Computed values

| Compound | Case | Theory | Remark | Result |
|---|---|---|---|---|
| gas-phase reaction TaCl(OH)4 → Ta(OH)4 + Cl | - | ωB97M(2)//PBE0-D3(BJ) | - | bond-breaking enthalpy at 298 K 438.1 kJ/mol |
| the gas-phase reaction AuCl(C2Me2) → AuCl + butyne | C2Me2: 2-butyne, butyne: 2-butyne | ωB97M(2)//PBE0-D3(BJ) | this method missed its lab check | bond-breaking enthalpy at 298 K 203.0 kJ/mol |
| gas-phase reaction CrO2(OiPr)2 → CrO2(OiPr) + OiPr | - | ωB97M(2)//PBE0-D3(BJ) | not checked against measurements | bond-breaking enthalpy at 298 K 360.4 kJ/mol |
| gas-phase reaction SiCl(OMe)3 → Si(OMe)3 + Cl | - | ωB97M(2)//PBE0-D3(BJ) | - | bond-breaking enthalpy at 298 K 505.1 kJ/mol |
| gas-phase reaction MgHCl → MgCl + H | - | PBE0-D3(BJ) | not checked against measurements | bond-breaking enthalpy at 298 K 271.8 kJ/mol; ΔS(298 K, 1 bar) for the reaction 109 J/(mol K) |
| gas-phase reaction HfCl(NH2)3 → Hf(NH2)3 + Cl | - | r2SCAN-D4//PBE0-D3(BJ) | not checked against measurements | bond-breaking enthalpy at 298 K 527.1 kJ/mol |
| gas-phase reaction WOF4(PH3) → WOF4 + PH3 | - | ωB97M-V//PBE0-D3(BJ) | this method missed its lab check | bond-breaking enthalpy at 298 K 42.0 kJ/mol; Gibbs free energy of reaction at 298 K and 1 bar 7 kJ/mol; Gibbs free energy of reaction at 500 K and 1 bar -19 kJ/mol; Gibbs free energy of reaction at 700 K and 1 bar -44 kJ/mol |
| gas-phase reaction WCp2H2 → WCpH2 + Cp | - | CCSD(T)//PBE0-D3(BJ) | not checked against measurements; a ground state's spin is unsure | bond-breaking enthalpy at 298 K 551.1 kJ/mol |
| gas-phase reaction WCl5(OMe) → WCl5 + OMe | - | r2SCAN-D4//PBE0-D3(BJ) | not checked against measurements; spin-orbit coupling is treated only roughly | bond-breaking enthalpy at 298 K 280.1 kJ/mol |
| gas-phase reaction Ga(SiH3)Cl2 → GaCl2 + SiH3 | - | ωB97M(2)//PBE0-D3(BJ) | not checked against measurements | bond-breaking enthalpy at 298 K 290.4 kJ/mol |
| the gas-phase reaction MoCl5(OiPr) → MoCl5 + OiPr | - | ωB97M-V//PBE0-D3(BJ) | not checked against measurements; unsure, as CCSD(T) disagrees | bond-breaking enthalpy at 298 K 170.5 kJ/mol; Gibbs free energy of reaction at 298 K and 1 bar 115 kJ/mol; Gibbs free energy of reaction at 500 K and 1 bar 76 kJ/mol; Gibbs free energy of reaction at 700 K and 1 bar 36 kJ/mol |
| gas-phase reaction AlCl2(NH2) → AlCl(NH2) + Cl | - | PBE0-D3(BJ) | not checked against measurements | bond-breaking enthalpy at 298 K 482.8 kJ/mol; ΔS(298 K, 1 bar) for the reaction 139 J/(mol K) |
| gas-phase reaction ReCl → Re + Cl | - | PBE0-D3(BJ) | a ground state's spin is unsure | bond-breaking enthalpy at 298 K 315.4 kJ/mol; ΔS(298 K, 1 bar) for the reaction 90 J/(mol K) |
| gas-phase reaction In(hmds)3 → In(hmds)2 + hmds | hmds: bis(trimethylsilyl)amido | ωB97M(2)//PBE0-D3(BJ) | not checked against measurements | bond-breaking enthalpy at 298 K 352.7 kJ/mol |
| the gas-phase reaction Ag(iPr-amd) → Ag + iPr-amd | iPr-amd: N,N'-diisopropylacetamidinato | r2SCAN-D4//PBE0-D3(BJ) | not checked against measurements | bond-breaking enthalpy at 298 K 186.4 kJ/mol |
| gas-phase reaction RhCp(CO)(NCMe) → RhCp(CO) + MeCN | NCMe: acetonitrile | r2SCAN-D4//PBE0-D3(BJ) | not checked against measurements; the program warned about an electronic state; a ground state's spin is unsure | bond-breaking enthalpy at 298 K 144.0 kJ/mol |
| gas-phase reaction SiF4(NCMe) → SiF4 + MeCN | NCMe: acetonitrile | ωB97M(2)//PBE0-D3(BJ) | not checked against measurements; a ligand is only loosely held | bond-breaking enthalpy at 298 K 11.1 kJ/mol |
| the gas-phase reaction SiCl3(NiPr2) → SiCl3 + NiPr2 | - | ωB97M-V//PBE0-D3(BJ) in PySCF | not checked against measurements | bond-breaking enthalpy at 298 K 407.2 kJ/mol |
| gas-phase reaction AlMeCl2(NMe3) → AlMeCl2 + NMe3 | - | ωB97M(2)//PBE0-D3(BJ) | this method missed its lab check | bond-breaking enthalpy at 298 K 158.2 kJ/mol |
| gas-phase reaction NiI2 → NiI + I | - | ωB97M(2)//PBE0-D3(BJ) | spin-orbit coupling is treated only roughly | bond-breaking enthalpy at 298 K 221.6 kJ/mol |
| gas-phase reaction RhCp(CO)(N2) → RhCp(N2) + CO | - | CCSD(T)//PBE0-D3(BJ) | not checked against measurements | bond-breaking enthalpy at 298 K 222.0 kJ/mol |
| gas-phase reaction Rh(hfac)(CO)2 → Rh(CO)2 + hfac | hfac: hexafluoroacetylacetonato | ωB97M-V//PBE0-D3(BJ) | not checked against measurements | bond-breaking enthalpy at 298 K 427.4 kJ/mol; Gibbs free energy of reaction at 298 K and 1 bar 358 kJ/mol; Gibbs free energy of reaction at 500 K and 1 bar 310 kJ/mol; Gibbs free energy of reaction at 700 K and 1 bar 261 kJ/mol |
| gas-phase reaction InBr3(py) → InBr3 + pyridine | py: pyridine | r2SCAN-D4//PBE0-D3(BJ) | this method missed its lab check | bond-breaking enthalpy at 298 K 125.5 kJ/mol |
| gas-phase reaction ScCp2(NMe2) → ScCp2 + NMe2 | - | ωB97M(2)//PBE0-D3(BJ) | not checked against measurements | bond-breaking enthalpy at 298 K 332.5 kJ/mol |
| gas-phase reaction Ti(OMe)3(OiPr) → Ti(OMe)2(OiPr) + OMe | - | PBE0-D3(BJ) | not checked against measurements | bond-breaking enthalpy at 298 K 372.3 kJ/mol; ΔS(298 K, 1 bar) for the reaction 190 J/(mol K) |
| the gas-phase reaction TiF4 → TiF3 + F | - | PBE0-D3(BJ) | - | bond-breaking enthalpy at 298 K 543.2 kJ/mol; ΔS(298 K, 1 bar) for the reaction 153 J/(mol K) |
| gas-phase reaction Ge(NCO)4 → Ge(NCO)3 + NCO | - | PBE0-D3(BJ) | not checked against measurements | bond-breaking enthalpy at 298 K 390.0 kJ/mol; ΔS(298 K, 1 bar) for the reaction 182 J/(mol K) |
| gas-phase reaction Ga(dmae) → Ga + dmae | dmae: 2-dimethylaminoethoxo | r2SCAN-D4//PBE0-D3(BJ) | not checked against measurements | bond-breaking enthalpy at 298 K 399.7 kJ/mol |
| gas-phase reaction HfCl3(OCH2CF3) → HfCl3 + OCH2CF3 | - | r2SCAN-D4//PBE0-D3(BJ) | not checked against measurements | bond-breaking enthalpy at 298 K 492.0 kJ/mol |
| gas-phase reaction Ti(NCO)4 → Ti(NCO)3 + NCO | - | ωB97M(2)//PBE0-D3(BJ) | not checked against measurements | bond-breaking enthalpy at 298 K 404.6 kJ/mol |
| gas-phase reaction Hf(NHEt)(NMe2)3 → Hf(NMe2)3 + NHEt | - | PBE0-D3(BJ) | not checked against measurements | bond-breaking enthalpy at 298 K 397.9 kJ/mol; ΔS(298 K, 1 bar) for the reaction 174 J/(mol K) |
| the gas-phase reaction SiH3(NEtMe) → SiH2(NEtMe) + H | - | PBE0-D3(BJ) | - | bond-breaking enthalpy at 298 K 350.9 kJ/mol; ΔS(298 K, 1 bar) for the reaction 115 J/(mol K) |